Calculated properties

Within LDA, the (11-20) surface of GaAlN2 [P3m1] (6.3 Å film) (remark: doubtful: it includes the strain energy of another functional's geometry) is found to have a surface formation energy of 2.33 J/m².

A (010) slab of Zn₂SSe [Pmc2₁] (20.5 Å thick) was studied in PET-MAD-S 1.6 (machine-learned potential), where its surface formation energy equals 0.42 J/m².